Relaxed structures from a DFT study of Mg on Al's site at the Al core of the 30° Shockley partial in AlSb (F-43m)

They can include metastable forms and reference structures, such as a clean host or a free molecule. Learned potentials proposed many of the starting structures, and made any amorphous part.

The defect in the dipole's cell (Al287MgSb288, charge +1), relaxed in r2SCAN:
576
Lattice="23.3494 -21.4254 1.0394 22.1577 21.4254 -0.9375 0 0 17.4789" pbc="T T T"
Sb 13.611 10.244 -0.391
Al 16.153 11.126 -0.262
Al 31.292 11.142 -0.332
Sb 18.731 6.683 -0.206
Sb 26.308 6.67 -0.166
Al 21.259 7.565 -0.168
Al 28.819 7.564 -0.22
Sb 21.229 10.239 -0.191
Sb 28.787 10.233 -0.236
Al 23.753 11.124 -0.183
Sb 16.182 13.808 -0.242
Sb 23.753 13.8 -0.153
Al 18.721 14.697 -0.165
Al 26.271 14.69 -0.183
Sb 23.867 3.106 -0.074
Al 18.802 4.012 -0.129
Al 26.377 3.998 -0.092
Sb 18.79 17.375 -0.084
Sb 26.297 17.365 -0.105
Al 21.329 18.284 -0.052
Sb 14.12 -0.486 0.14
Sb 21.492 -0.451 0.071
Al 24.003 0.436 0.059
Al 16.576 0.458 0.056
Al 21.646 -3.121 0.193
Al 14.142 -3.167 0.301
Al 29.244 -3.135 0.285
Sb 31.902 -7.578 0.438
Al 11.683 -6.864 0.497
Al 34.434 -6.637 0.543
Sb 11.711 -4.235 0.506
Sb 34.448 -3.934 0.451
Sb 9.134 -7.629 0.638
Al 6.642 -3.148 0.766
Al 37.011 -3.065 0.885
Sb 6.698 -0.456 0.924
Al 4.25 0.487 1.03
Sb 44.896 -0.46 1.142
Al 42.398 0.453 1.195
Sb 37.16 -0.388 1.265
Sb 4.611 3.143 1.311
Al 7.179 4.01 1.392
Sb 7.238 6.689 1.497
Al 37.575 4.084 1.588
Sb 37.619 6.746 1.641
Al 9.79 7.542 1.708
Sb 12.441 3.073 1.829
Sb 35.062 3.279 1.812
Al 32.564 7.662 1.836
Sb 32.558 10.313 1.846
Al 12.343 11.162 1.771
Sb 14.912 6.68 1.875
Sb 17.431 10.242 1.934
Sb 10.436 -0.668 1.994
Al 14.969 4.004 1.959
Al 30.147 4.014 2.034
Sb 22.526 6.673 2.027
Sb 30.085 6.69 1.96
Al 17.448 7.565 1.965
Al 25.045 7.559 2.019
Sb 25.011 10.232 2
Al 19.963 11.128 1.992
Al 27.527 11.119 1.958
Sb 19.979 13.805 2.021
Sb 27.518 13.789 1.986
Al 22.506 14.698 2.042
Sb 20.077 3.115 2.081
Sb 27.645 3.111 2.1
Al 22.598 4 2.1
Sb 22.561 17.374 2.125
Al 25.085 18.282 2.107
Sb 32.716 -0.458 2.192
Al 22.923 -17.387 2.342
Sb 25.267 -0.463 2.262
Sb 17.736 -0.446 2.301
Al 12.821 0.448 2.256
Al 20.244 0.448 2.259
Al 27.762 0.439 2.254
Sb 20.402 -18.294 2.371
Sb 22.992 -14.713 2.433
Al 25.52 -13.824 2.449
Sb 22.92 -4.017 2.388
Al 17.879 -3.118 2.41
Al 25.439 -3.133 2.402
Al 17.971 -13.798 2.494
Sb 17.975 -11.129 2.528
Sb 25.543 -11.147 2.485
Al 28.076 -10.265 2.536
Al 20.492 -10.245 2.482
Sb 20.466 -7.574 2.469
Sb 28.065 -7.588 2.511
Al 22.985 -6.689 2.457
Sb 15.378 -4.025 2.501
Sb 30.552 -4.02 2.504
Al 15.42 -6.698 2.55
Al 30.597 -6.699 2.596
Al 10.398 -3.281 2.617
Al 33.075 -3.087 2.562
Al 35.039 0.732 2.598
Sb 33.165 -11.187 2.699
Al 12.932 -10.273 2.675
Sb 12.92 -7.614 2.71
Sb 35.714 -7.565 2.754
Al 7.871 -6.754 2.838
Sb 7.883 -4.09 2.9
Al 38.262 -6.704 2.967
Sb 38.322 -4.02 3.039
Al 8.161 0.458 2.996
Al 40.885 -3.142 3.144
Sb 3.088 -0.461 3.222
Al 0.6 0.461 3.271
Sb 41.141 -0.469 3.353
Al 38.646 0.419 3.408
Sb 8.502 3.082 3.561
Sb 38.805 3.111 3.719
Al 36.366 7.62 3.847
Al 11.079 3.909 3.947
Sb 11.075 6.612 3.922
Al 33.864 4.192 4.015
Sb 33.827 6.829 4.003
Al 13.61 7.548 4.036
Sb 13.612 10.243 3.979
Al 31.298 11.16 4.048
Al 28.824 7.575 4.147
Sb 28.792 10.246 4.135
Al 16.152 11.13 4.105
Sb 16.176 13.814 4.122
Sb 16.256 3.114 4.186
Sb 31.426 3.115 4.204
Al 18.791 4.001 4.245
Sb 18.724 6.675 4.166
Sb 26.313 6.677 4.206
Al 21.253 7.562 4.203
Sb 21.229 10.238 4.18
Al 23.754 11.128 4.187
Sb 23.764 13.805 4.217
Al 18.715 14.696 4.206
Al 26.286 14.699 4.187
Sb 23.874 3.111 4.297
Al 26.383 4.004 4.276
Sb 18.776 17.374 4.289
Sb 26.339 17.379 4.263
Al 21.313 18.281 4.32
Sb 21.531 -0.452 4.442
Al 24.031 0.442 4.439
Al 31.523 0.423 4.404
Sb 24.17 -18.287 4.519
Al 26.706 -17.383 4.543
Sb 29.025 -0.46 4.457
Al 16.41 0.451 4.452
Al 19.151 -17.39 4.571
Sb 26.782 -14.708 4.637
Al 21.734 -13.817 4.625
Sb 24.256 -7.579 4.65
Sb 19.149 -4.016 4.592
Sb 26.726 -4.024 4.607
Al 21.659 -3.123 4.566
Sb 13.88 -0.467 4.566
Sb 19.215 -14.712 4.659
Al 29.322 -13.825 4.711
Sb 21.75 -11.141 4.663
Sb 29.358 -11.143 4.734
Al 24.274 -10.254 4.665
Al 16.72 -10.247 4.725
Sb 16.696 -7.579 4.719
Al 19.208 -6.687 4.656
Al 26.784 -6.698 4.682
Al 14.098 -3.135 4.675
Al 29.249 -3.125 4.654
Sb 14.213 -11.152 4.822
Sb 31.914 -7.562 4.802
Sb 34.48 -3.912 4.798
Al 31.899 -10.258 4.857
Al 11.622 -6.686 4.877
Al 34.447 -6.621 4.901
Sb 11.589 -3.991 4.891
Sb 9.124 -7.602 5.015
Al 6.707 -3.155 5.132
Al 37.069 -3.109 5.228
Sb 6.976 -0.473 5.237
Al 35.122 0.727 5.228
Al 4.448 0.456 5.365
Sb 44.838 -0.462 5.528
Sb 37.447 -0.473 5.626
Al 42.35 0.458 5.576
Sb 4.64 3.128 5.671
Al 7.197 4.003 5.742
Al 37.615 4.102 5.923
Sb 7.249 6.685 5.854
Sb 37.634 6.758 6.009
Sb 35.13 3.244 6.135
Al 9.796 7.545 6.069
Al 12.343 11.166 6.137
Sb 12.4 3.048 6.222
Sb 14.899 6.663 6.249
Al 32.574 7.643 6.208
Sb 32.563 10.298 6.218
Al 14.946 3.98 6.338
Sb 30.087 6.689 6.326
Al 17.438 7.557 6.334
Sb 17.426 10.236 6.3
Al 27.524 11.116 6.329
Sb 20.081 3.117 6.448
Al 30.15 4.015 6.367
Sb 22.525 6.675 6.396
Al 25.044 7.56 6.387
Sb 25.008 10.232 6.37
Al 19.96 11.125 6.36
Sb 19.979 13.803 6.388
Sb 27.512 13.785 6.363
Al 22.507 14.698 6.408
Sb 32.993 -0.382 6.543
Sb 27.651 3.11 6.468
Al 22.6 4.003 6.467
Sb 22.566 17.375 6.486
Al 25.09 18.288 6.463
Sb 17.757 -0.454 6.605
Sb 25.291 -0.457 6.647
Al 20.255 0.449 6.596
Al 27.795 0.44 6.632
Sb 20.396 -18.29 6.739
Al 22.919 -17.382 6.713
Sb 22.991 -14.707 6.802
Al 25.518 -13.811 6.82
Sb 20.47 -7.568 6.845
Al 22.99 -6.685 6.83
Sb 15.378 -4.034 6.842
Sb 22.928 -4.012 6.765
Al 17.878 -3.124 6.764
Al 25.449 -3.128 6.775
Al 12.667 0.43 6.809
Al 17.986 -13.79 6.859
Sb 17.981 -11.123 6.902
Sb 25.548 -11.135 6.853
Al 28.083 -10.251 6.908
Al 20.498 -10.24 6.854
Sb 28.082 -7.571 6.88
Al 15.424 -6.706 6.904
Sb 30.592 -3.991 6.863
Al 33.12 -3.044 6.906
Al 12.933 -10.283 7.004
Sb 12.922 -7.623 7.002
Al 30.618 -6.677 6.96
Sb 33.167 -11.184 7.065
Sb 35.712 -7.56 7.12
Al 7.862 -6.758 7.224
Al 10.372 -3.276 7.194
Al 38.264 -6.717 7.344
Sb 7.861 -4.1 7.311
Sb 38.325 -4.034 7.422
Al 40.884 -3.143 7.525
Sb 3.126 -0.452 7.518
Al 0.629 0.463 7.594
Al 8.002 0.487 7.553
Sb 10.37 -0.66 7.81
Sb 41.131 -0.467 7.765
Al 38.662 0.493 7.801
Sb 8.463 3.114 7.952
Sb 38.817 3.158 8.087
Al 36.37 7.637 8.21
Al 11.056 3.925 8.328
Al 33.864 4.098 8.327
Sb 11.065 6.624 8.294
Sb 13.61 10.247 8.347
Sb 33.857 6.759 8.358
Al 13.604 7.552 8.406
Al 31.29 11.144 8.414
Sb 18.728 6.686 8.535
Al 28.819 7.562 8.515
Sb 28.787 10.232 8.504
Al 16.154 11.122 8.475
Sb 16.184 13.804 8.494
Sb 16.276 3.115 8.553
Sb 31.406 3.143 8.57
Al 18.799 4.014 8.611
Al 26.38 4.001 8.641
Sb 26.307 6.672 8.574
Al 21.256 7.567 8.572
Sb 21.226 10.241 8.551
Al 23.75 11.127 8.558
Sb 23.751 13.802 8.589
Al 18.722 14.695 8.576
Al 26.269 14.692 8.559
Sb 26.296 17.367 8.637
Al 31.649 0.485 8.701
Sb 23.87 3.108 8.665
Sb 18.791 17.375 8.661
Al 21.332 18.283 8.69
Sb 21.494 -0.449 8.814
Sb 29.139 -0.45 8.804
Al 24.006 0.437 8.805
Al 16.57 0.459 8.796
Sb 24.177 -18.286 8.882
Al 19.175 -17.376 8.947
Al 26.715 -17.386 8.9
Al 21.647 -3.12 8.934
Sb 14.117 -0.487 8.88
Sb 19.223 -14.702 9.031
Sb 26.786 -14.71 8.997
Al 21.742 -13.81 8.997
Sb 21.759 -11.135 9.034
Al 24.283 -10.247 9.036
Sb 24.269 -7.571 9.019
Al 19.196 -6.682 9.026
Sb 19.133 -4.009 8.963
Sb 26.751 -4.01 8.974
Al 14.14 -3.167 9.04
Al 29.283 -3.122 9.018
Al 29.328 -13.836 9.073
Sb 29.36 -11.15 9.101
Al 16.711 -10.244 9.094
Sb 16.681 -7.573 9.091
Al 26.799 -6.687 9.05
Sb 14.192 -11.123 9.19
Al 31.898 -10.263 9.225
Sb 31.91 -7.565 9.172
Al 11.682 -6.864 9.237
Sb 11.71 -4.235 9.246
Sb 34.46 -3.924 9.167
Al 34.444 -6.635 9.275
Sb 9.133 -7.627 9.382
Al 6.64 -3.146 9.509
Al 37.035 -3.15 9.6
Sb 6.696 -0.454 9.667
Al 4.247 0.488 9.774
Sb 37.358 -0.471 9.938
Sb 44.911 -0.461 9.888
Al 42.421 0.459 9.941
Sb 4.609 3.144 10.052
Al 7.178 4.01 10.131
Sb 7.237 6.689 10.236
Al 37.646 4.112 10.311
Sb 37.63 6.766 10.376
Al 9.789 7.542 10.446
Al 35.109 0.727 10.487
Al 12.341 11.162 10.509
Sb 12.44 3.074 10.569
Sb 35.113 3.329 10.556
Sb 14.91 6.682 10.614
Al 32.583 7.628 10.554
Sb 32.567 10.286 10.575
Sb 10.435 -0.668 10.735
Al 14.968 4.005 10.699
Sb 30.091 6.689 10.693
Al 17.446 7.568 10.706
Sb 17.428 10.245 10.677
Sb 25.009 10.233 10.739
Al 19.961 11.13 10.733
Al 27.526 11.118 10.696
Sb 27.518 13.789 10.725
Sb 20.076 3.116 10.818
Sb 27.648 3.108 10.83
Al 22.596 4.003 10.835
Al 30.143 4.017 10.762
Sb 22.524 6.675 10.765
Al 25.043 7.561 10.758
Sb 19.976 13.807 10.764
Al 22.504 14.699 10.784
Al 25.082 18.283 10.849
Sb 22.558 17.375 10.87
Sb 25.312 -0.457 10.984
Sb 32.836 -0.45 11.012
Sb 17.731 -0.448 11.039
Al 12.82 0.448 10.997
Al 20.238 0.449 10.995
Al 27.823 0.438 10.962
Sb 20.409 -18.287 11.114
Al 22.931 -17.382 11.084
Sb 22.931 -4.011 11.124
Al 17.877 -3.12 11.148
Al 25.452 -3.128 11.136
Sb 22.997 -14.707 11.172
Al 17.989 -13.789 11.231
Al 25.525 -13.818 11.188
Sb 25.55 -11.14 11.223
Al 20.498 -10.24 11.22
Sb 20.471 -7.568 11.206
Al 22.992 -6.684 11.193
Sb 15.376 -4.028 11.24
Sb 30.585 -4.003 11.245
Sb 17.98 -11.123 11.266
Al 28.083 -10.257 11.275
Sb 28.079 -7.576 11.25
Al 15.42 -6.701 11.288
Al 30.614 -6.689 11.336
Al 33.133 -3.123 11.323
Sb 33.163 -11.187 11.437
Al 12.934 -10.28 11.41
Sb 12.919 -7.619 11.447
Al 10.397 -3.281 11.357
Sb 35.709 -7.564 11.495
Al 7.87 -6.752 11.579
Sb 7.883 -4.089 11.641
Al 38.263 -6.724 11.707
Al 8.161 0.459 11.737
Sb 38.323 -4.045 11.785
Al 40.878 -3.141 11.885
Sb 3.083 -0.46 11.968
Al 0.594 0.461 12.024
Sb 41.126 -0.46 12.083
Al 38.654 0.492 12.164
Sb 8.502 3.083 12.301
Sb 38.807 3.161 12.483
Al 36.373 7.616 12.592
Al 11.079 3.909 12.686
Sb 11.074 6.613 12.661
Sb 33.839 6.795 12.728
Sb 13.61 10.244 12.719
Al 33.829 4.151 12.789
Al 13.609 7.549 12.776
Al 16.149 11.133 12.85
Al 31.303 11.148 12.777
Sb 16.256 3.114 12.925
Sb 18.723 6.676 12.906
Sb 26.315 6.675 12.94
Al 21.253 7.562 12.943
Al 28.825 7.574 12.883
Sb 21.228 10.238 12.92
Sb 28.794 10.244 12.871
Al 23.753 11.127 12.927
Sb 16.169 13.818 12.875
Al 18.709 14.701 12.948
Al 26.285 14.698 12.927
Sb 23.873 3.11 13.029
Sb 31.389 3.128 12.955
Al 18.791 4.002 12.984
Al 26.381 4.003 13.008
Sb 23.764 13.805 12.957
Sb 18.765 17.381 13.036
Sb 26.34 17.378 13.003
Al 21.305 18.283 13.063
Sb 21.535 -0.452 13.168
Sb 29.057 -0.464 13.18
Al 24.037 0.44 13.154
Al 16.408 0.451 13.191
Al 31.546 0.463 13.2
Sb 24.168 -18.288 13.264
Al 19.168 -17.378 13.319
Al 26.705 -17.384 13.284
Sb 19.149 -4.016 13.329
Sb 26.732 -4.021 13.343
Al 21.66 -3.123 13.3
Sb 13.88 -0.468 13.305
Sb 19.22 -14.702 13.403
Sb 26.78 -14.71 13.377
Al 21.74 -13.812 13.366
Al 29.32 -13.829 13.45
Sb 21.752 -11.136 13.403
Al 24.277 -10.252 13.404
Sb 24.258 -7.576 13.387
Al 19.208 -6.687 13.393
Al 26.787 -6.698 13.42
Al 14.098 -3.137 13.414
Al 29.26 -3.135 13.397
Sb 29.355 -11.147 13.474
Al 16.72 -10.249 13.464
Sb 16.696 -7.581 13.457
Sb 31.908 -7.571 13.547
Sb 14.212 -11.155 13.559
Al 31.896 -10.265 13.597
Al 11.624 -6.69 13.614
Sb 11.589 -3.994 13.629
Sb 34.477 -3.93 13.578
Sb 9.127 -7.611 13.749
Al 34.442 -6.637 13.653
Al 6.708 -3.154 13.873
Al 37.074 -3.133 13.976
Sb 6.976 -0.472 13.977
Al 4.447 0.456 14.107
Sb 37.432 -0.502 14.277
Sb 44.808 -0.459 14.273
Al 42.31 0.455 14.336
Sb 4.64 3.127 14.412
Al 7.197 4.002 14.482
Sb 7.247 6.683 14.593
Al 37.607 4.143 14.705
Sb 37.644 6.791 14.763
Al 9.794 7.542 14.809
Sb 35.106 3.375 14.934
Al 32.579 7.631 14.944
Sb 32.564 10.288 14.947
Al 12.341 11.162 14.88
Sb 12.401 3.048 14.961
Sb 14.899 6.663 14.989
Sb 17.425 10.237 15.042
Mg 35.132 0.68 15.064
Al 14.947 3.98 15.078
Al 30.126 4.025 15.138
Sb 22.527 6.673 15.133
Sb 30.084 6.695 15.064
Al 17.438 7.557 15.075
Al 25.046 7.557 15.125
Sb 25.01 10.229 15.108
Al 19.959 11.125 15.1
Al 27.526 11.113 15.067
Sb 19.978 13.804 15.126
Sb 27.514 13.783 15.1
Al 22.506 14.698 15.147
Sb 20.083 3.115 15.185
Sb 27.634 3.107 15.203
Al 22.602 4.001 15.204
Sb 22.565 17.376 15.225
Al 25.089 18.288 15.201
Sb 17.761 -0.454 15.34
Al 20.261 0.448 15.328
Al 27.771 0.435 15.346
Sb 25.272 -0.462 15.364
Sb 32.738 -0.503 15.405
Sb 20.386 -18.294 15.49
Al 22.911 -17.388 15.458
Sb 22.983 -14.714 15.545
Sb 22.924 -4.014 15.5
Al 17.879 -3.124 15.502
Al 25.443 -3.132 15.509
Al 12.669 0.43 15.548
Al 17.995 -13.774 15.606
Al 25.511 -13.821 15.56
Sb 17.984 -11.111 15.643
Sb 25.537 -11.147 15.593
Al 28.07 -10.272 15.648
Al 20.501 -10.235 15.594
Sb 20.469 -7.565 15.583
Sb 28.057 -7.597 15.621
Al 15.425 -6.707 15.643
Al 22.989 -6.686 15.567
Sb 15.379 -4.035 15.58
Sb 30.542 -4.048 15.616
Al 12.933 -10.286 15.745
Sb 12.923 -7.626 15.741
Al 30.589 -6.72 15.708
Al 33.062 -3.129 15.689
Sb 33.164 -11.187 15.806
Sb 35.708 -7.567 15.871
Al 10.373 -3.277 15.932
Al 7.865 -6.763 15.958
Sb 7.863 -4.104 16.048
Al 38.253 -6.705 16.097
Sb 38.301 -4.023 16.195
Al 40.861 -3.137 16.271
Sb 3.119 -0.452 16.256
Al 0.619 0.461 16.332
Al 8.006 0.487 16.291
Sb 10.373 -0.661 16.548
Sb 41.054 -0.459 16.521
Al 38.548 0.459 16.572
Sb 8.465 3.114 16.691
Sb 38.786 3.137 16.847
Sb 11.066 6.623 17.034
Al 36.356 7.642 16.967
Al 11.057 3.925 17.068
Al 33.833 4.15 17.127
Sb 33.83 6.801 17.129
Al 13.605 7.551 17.146
Sb 16.279 3.114 17.292
Sb 31.383 3.134 17.314
Al 31.466 0.46 17.495
Sb 24.175 -18.29 17.623
Al 26.713 -17.389 17.64
Sb 28.995 -0.468 17.561
Al 19.144 -17.389 17.694
Sb 26.783 -14.714 17.737
Al 21.732 -13.819 17.74
Sb 19.132 -4.009 17.702
Sb 26.721 -4.028 17.715
Sb 19.212 -14.712 17.776
Al 29.325 -13.841 17.814
Sb 29.355 -11.157 17.842
Sb 21.75 -11.143 17.774
Al 24.273 -10.257 17.777
Al 16.709 -10.241 17.837
Sb 16.68 -7.571 17.832
Sb 24.254 -7.583 17.759
Al 19.196 -6.682 17.766
Al 26.781 -6.702 17.792
Sb 14.19 -11.118 17.935
Al 31.894 -10.271 17.968
